Computed values

r²SCAN+U+rVV10 run on KCoInCl6 (space group C2) finished: DOS effective mass md* of the conduction band = 15 mₑ, effective conduction band density of states (300 K) = 1.4e+21 cm⁻³, CB1–CB2 separation within the CBM spin channel = 0.54 eV, effective hole mass = 12 mₑ, effective hole mass for density of states calculations = 10 mₑ, 300 K effective density of valence-band states NV = 7.9e+20 cm⁻³
r²SCAN+U run on Pb3Mn3(TeO6)(PO4)2 (space group P321) finished: DOS effective mass md* of the conduction band = 0.49 mₑ, effective conduction band density of states (300 K) = 8.5e+18 cm⁻³, CB1–CB2 separation within the CBM spin channel = 1.11 eV, spin splitting between the conduction band edges = 0.01 eV, effective hole mass = 4.3 mₑ, effective hole mass for density of states calculations = 4.1 mₑ
r²SCAN+rVV10 run on C16H39NaO6Si3 (space group #146) finished: DOS effective mass md* of the conduction band = 1.3 mₑ, effective conduction band density of states (300 K) = 3.6e+19 cm⁻³, gap to the next-higher conduction band = 0.69 eV, effective hole mass for density of states calculations = 20 mₑ, 300 K effective density of valence-band states NV = 2.3e+21 cm⁻³, energy offset between the first and second valence bands = 1.59 eV
r²SCAN run on BaGeO3 (space group #2) finished: DOS effective mass md* of the conduction band = 0.45 mₑ, effective conduction band density of states (300 K) = 7.7e+18 cm⁻³, gap to the next-higher conduction band = 1.24 eV, effective hole mass = 8.2 mₑ, effective hole mass for density of states calculations = 11 mₑ, 300 K effective density of valence-band states NV = 8.6e+20 cm⁻³
r²SCAN run on Na9ScMo6O24 (space group #148) finished: DOS effective mass md* of the conduction band = 16 mₑ, effective conduction band density of states (300 K) = 1.6e+21 cm⁻³, gap to the next-higher conduction band = 0.00 eV, effective hole mass = 26 mₑ, effective hole mass for density of states calculations = 16 mₑ, 300 K effective density of valence-band states NV = 1.6e+21 cm⁻³
r²SCAN+rVV10 run on Ba3SbBO3 (space group P63/mmc) finished: DOS effective mass md* of the conduction band = 2.3 mₑ, effective conduction band density of states (300 K) = 8.8e+19 cm⁻³, gap to the next-higher conduction band = 0.00 eV, effective hole mass = 0.72 mₑ, effective hole mass for density of states calculations = 3.0 mₑ, 300 K effective density of valence-band states NV = 1.3e+20 cm⁻³
r²SCAN+rVV10 run on ordered Cs0.5Rb0.5SH (space group #6) finished: DOS effective mass md* of the conduction band = 0.43 mₑ, effective conduction band density of states (300 K) = 7e+18 cm⁻³, gap to the next-higher conduction band = 0.26 eV, effective hole mass = 1.8 mₑ, effective hole mass for density of states calculations = 2.6 mₑ, 300 K effective density of valence-band states NV = 1.1e+20 cm⁻³
r²SCAN+rVV10 run on CuSe6Br2 (space group #2) finished: DOS effective mass md* of the conduction band = 5.9 mₑ, effective conduction band density of states (300 K) = 3.6e+20 cm⁻³, CB1–CB2 separation within the CBM spin channel = 0.99 eV, effective hole mass = 3.9 mₑ, effective hole mass for density of states calculations = 8.7 mₑ, 300 K effective density of valence-band states NV = 6.4e+20 cm⁻³
r²SCAN run on Mg2SbO2(AsO4) (space group Cmcm) finished: DOS effective mass md* of the conduction band = 2.2 mₑ, effective conduction band density of states (300 K) = 8.2e+19 cm⁻³, gap to the next-higher conduction band = 1.23 eV, effective hole mass = 3.6 mₑ, effective hole mass for density of states calculations = 5.4 mₑ, 300 K effective density of valence-band states NV = 3.2e+20 cm⁻³
r²SCAN+rVV10 run on LiIn2GaI4 (space group P2/m) finished: DOS effective mass md* of the conduction band = 0.38 mₑ, effective conduction band density of states (300 K) = 6e+18 cm⁻³, gap to the next-higher conduction band = 0.01 eV, effective hole mass = 0.25 mₑ, effective hole mass for density of states calculations = 0.24 mₑ, 300 K effective density of valence-band states NV = 2.9e+18 cm⁻³
r²SCAN run on YS2 (space group #14) finished: DOS effective mass md* of the conduction band = 0.40 mₑ, effective conduction band density of states (300 K) = 6.5e+18 cm⁻³, gap to the next-higher conduction band = 1.18 eV, effective hole mass = 0.34 mₑ, effective hole mass for density of states calculations = 2.1 mₑ, 300 K effective density of valence-band states NV = 7.7e+19 cm⁻³
r²SCAN run on TiNb2O7 (space group Cm) finished: DOS effective mass md* of the conduction band = 1.1 mₑ, effective conduction band density of states (300 K) = 2.9e+19 cm⁻³, gap to the next-higher conduction band = 0.37 eV, effective hole mass = 12 mₑ, effective hole mass for density of states calculations = 14 mₑ, 300 K effective density of valence-band states NV = 1.3e+21 cm⁻³
r²SCAN+rVV10 run on C7H4FeN3O2S2 (space group #2) finished: DOS effective mass md* of the conduction band = 17 mₑ, effective conduction band density of states (300 K) = 1.7e+21 cm⁻³, CB1–CB2 separation within the CBM spin channel = 0.40 eV, effective hole mass = 23 mₑ, effective hole mass for density of states calculations = 16 mₑ, 300 K effective density of valence-band states NV = 1.6e+21 cm⁻³
r²SCAN+U run on AgFe(SeO3)2 (space group #33) finished: DOS effective mass md* of the conduction band = 13 mₑ, effective conduction band density of states (300 K) = 1.1e+21 cm⁻³, CB1–CB2 separation within the CBM spin channel = 0.00 eV, effective hole mass = 3.9 mₑ, effective hole mass for density of states calculations = 5.0 mₑ, 300 K effective density of valence-band states NV = 2.8e+20 cm⁻³
r²SCAN+rVV10 run on RbAgZrTe3 (space group #11) finished: DOS effective mass md* of the conduction band = 0.97 mₑ, effective conduction band density of states (300 K) = 2.4e+19 cm⁻³, gap to the next-higher conduction band = 0.10 eV, effective hole mass = 0.45 mₑ, effective hole mass for density of states calculations = 0.81 mₑ, 300 K effective density of valence-band states NV = 1.8e+19 cm⁻³
r²SCAN+rVV10 run on AgCrTe2 (space group #160) finished: DOS effective mass md* of the conduction band = 4.4 mₑ, effective conduction band density of states (300 K) = 2.3e+20 cm⁻³, CB1–CB2 separation within the CBM spin channel = 0.44 eV, effective hole mass = 0.52 mₑ, effective hole mass for density of states calculations = 0.83 mₑ, 300 K effective density of valence-band states NV = 1.9e+19 cm⁻³
r²SCAN+rVV10 run on C20H18B2N2O12 (space group #2) finished: DOS effective mass md* of the conduction band = 6.1 mₑ, effective conduction band density of states (300 K) = 3.8e+20 cm⁻³, gap to the next-higher conduction band = 0.52 eV, effective hole mass = 22 mₑ, effective hole mass for density of states calculations = 15 mₑ, 300 K effective density of valence-band states NV = 1.5e+21 cm⁻³
r²SCAN run on NaGdGe2O6 (space group #15) finished: DOS effective mass md* of the conduction band = 0.45 mₑ, effective conduction band density of states (300 K) = 7.5e+18 cm⁻³, CB1–CB2 separation within the CBM spin channel = 1.21 eV, effective hole mass = 12 mₑ, effective hole mass for density of states calculations = 9.0 mₑ, 300 K effective density of valence-band states NV = 6.8e+20 cm⁻³
r²SCAN+rVV10 run on Na2Se2 (space group #194) finished: DOS effective mass md* of the conduction band = 0.35 mₑ, effective conduction band density of states (300 K) = 5.2e+18 cm⁻³, gap to the next-higher conduction band = 1.55 eV, effective hole mass = 1.8 mₑ, effective hole mass for density of states calculations = 4.4 mₑ, 300 K effective density of valence-band states NV = 2.3e+20 cm⁻³
r²SCAN+U run on NiGa(BO3)2 (space group #2) finished: DOS effective mass md* of the conduction band = 4.5 mₑ, effective conduction band density of states (300 K) = 2.4e+20 cm⁻³, CB1–CB2 separation within the CBM spin channel = 2.04 eV, effective hole mass = 3.0 mₑ, effective hole mass for density of states calculations = 5.7 mₑ, 300 K effective density of valence-band states NV = 3.4e+20 cm⁻³
r²SCAN+rVV10 run on C16H16N4O (space group #2) finished: DOS effective mass md* of the conduction band = 4.7 mₑ, effective conduction band density of states (300 K) = 2.6e+20 cm⁻³, gap to the next-higher conduction band = 0.08 eV, effective hole mass = 9.1 mₑ, effective hole mass for density of states calculations = 9.1 mₑ, 300 K effective density of valence-band states NV = 6.9e+20 cm⁻³
r²SCAN+rVV10 run on C12H15NO4S (space group #2) finished: DOS effective mass md* of the conduction band = 7.0 mₑ, effective conduction band density of states (300 K) = 4.6e+20 cm⁻³, gap to the next-higher conduction band = 0.21 eV, effective hole mass = 6.6 mₑ, effective hole mass for density of states calculations = 5.7 mₑ, 300 K effective density of valence-band states NV = 3.5e+20 cm⁻³
r²SCAN run on CsZnPO4 (space group #14) finished: DOS effective mass md* of the conduction band = 0.46 mₑ, effective conduction band density of states (300 K) = 7.9e+18 cm⁻³, gap to the next-higher conduction band = 0.32 eV, effective hole mass = 25 mₑ, effective hole mass for density of states calculations = 17 mₑ, 300 K effective density of valence-band states NV = 1.8e+21 cm⁻³
r²SCAN+U run on RbCe2Cl6 (space group #15) finished: DOS effective mass md* of the conduction band = 13 mₑ, effective conduction band density of states (300 K) = 1.1e+21 cm⁻³, CB1–CB2 separation within the CBM spin channel = 0.00 eV, spin splitting between the conduction band edges = 0.35 eV, effective hole mass = 27 mₑ, effective hole mass for density of states calculations = 12 mₑ
r²SCAN+rVV10 run on SrYAgTe2S (space group #63) finished: DOS effective mass md* of the conduction band = 0.56 mₑ, effective conduction band density of states (300 K) = 1.1e+19 cm⁻³, gap to the next-higher conduction band = 0.33 eV, effective hole mass = 0.58 mₑ, effective hole mass for density of states calculations = 0.82 mₑ, 300 K effective density of valence-band states NV = 1.8e+19 cm⁻³
r²SCAN+rVV10 run on KMg4Bi3 (space group #123) finished: DOS effective mass md* of the conduction band = 0.43 mₑ, effective conduction band density of states (300 K) = 7e+18 cm⁻³, gap to the next-higher conduction band = 0.95 eV, effective hole mass = 0.37 mₑ, effective hole mass for density of states calculations = 1.2 mₑ, 300 K effective density of valence-band states NV = 3.3e+19 cm⁻³
r²SCAN+rVV10 run on BaSn2S3 (space group #11) finished: DOS effective mass md* of the conduction band = 1.3 mₑ, effective conduction band density of states (300 K) = 3.8e+19 cm⁻³, gap to the next-higher conduction band = 0.00 eV, effective hole mass = 0.72 mₑ, effective hole mass for density of states calculations = 0.83 mₑ, 300 K effective density of valence-band states NV = 1.9e+19 cm⁻³
r²SCAN run on RbRa2IO6 (space group #148) finished: DOS effective mass md* of the conduction band = 0.46 mₑ, effective conduction band density of states (300 K) = 7.8e+18 cm⁻³, gap to the next-higher conduction band = 2.46 eV, effective hole mass = 3.7 mₑ, effective hole mass for density of states calculations = 7.5 mₑ, 300 K effective density of valence-band states NV = 5.1e+20 cm⁻³
r²SCAN+rVV10 run on C14H6AgN7O3 (space group #8) finished: DOS effective mass md* of the conduction band = 6.6 mₑ, effective conduction band density of states (300 K) = 4.2e+20 cm⁻³, gap to the next-higher conduction band = 0.00 eV, effective hole mass = 2.5 mₑ, effective hole mass for density of states calculations = 8.6 mₑ, 300 K effective density of valence-band states NV = 6.3e+20 cm⁻³
r²SCAN+rVV10 run on EuBr3·6H2O (space group P2/c) finished: DOS effective mass md* of the conduction band = 17 mₑ, effective conduction band density of states (300 K) = 1.8e+21 cm⁻³, CB1–CB2 separation within the CBM spin channel = 0.00 eV, spin splitting between the conduction band edges = 3.98 eV, effective hole mass = 7.6 mₑ, effective hole mass for density of states calculations = 5.9 mₑ
r²SCAN run on NaHg2AlF8 (space group #12) finished: DOS effective mass md* of the conduction band = 0.59 mₑ, effective conduction band density of states (300 K) = 1.1e+19 cm⁻³, gap to the next-higher conduction band = 2.41 eV, effective hole mass = 4.4 mₑ, effective hole mass for density of states calculations = 9.2 mₑ, 300 K effective density of valence-band states NV = 7e+20 cm⁻³
r²SCAN run on Na2TiOS2 (space group #14) finished: DOS effective mass md* of the conduction band = 12 mₑ, effective conduction band density of states (300 K) = 1e+21 cm⁻³, gap to the next-higher conduction band = 0.00 eV, effective hole mass = 3.8 mₑ, effective hole mass for density of states calculations = 4.0 mₑ, 300 K effective density of valence-band states NV = 2e+20 cm⁻³